r²SCAN run on tetragonal GaNi₃Sr₂Ge₄ in P4̄m2 finished: hyperbolic bandwidth = 0.00 eV, interband ε2 averaged over 800–2500 nm = 31
r²SCAN run on monoclinic Ga₃Cu₇La₂ in P2/m finished: hyperbolic bandwidth = 0.00 eV, interband ε2 averaged over 800–2500 nm = 42
r²SCAN run on orthorhombic RhTa₆Ti in Amm2 finished: hyperbolic bandwidth = 0.00 eV, interband ε2 averaged over 800–2500 nm = 43
r²SCAN run on rhombohedral In₂Au₄CaBa in R3̄m finished: hyperbolic bandwidth = 0.00 eV, interband ε2 averaged over 800–2500 nm = 27
r²SCAN run on rhombohedral Ga₄RuNi₂Y in R3̄m finished: hyperbolic bandwidth = 0.00 eV, interband ε2 averaged over 800–2500 nm = 27
r²SCAN run on tetragonal SnCe₂O₂ in I4/mmm finished: hyperbolic bandwidth = 0.00 eV, interband ε2 averaged over 800–2500 nm = 24
r²SCAN run on rhombohedral GaPd₄Mn₂Sb in R3̄m finished: hyperbolic bandwidth = 0.00 eV, interband ε2 averaged over 800–2500 nm = 35
r²SCAN run on tetragonal CoMgB in P4/nmm finished: hyperbolic bandwidth = 0.00 eV, interband ε2 averaged over 800–2500 nm = 29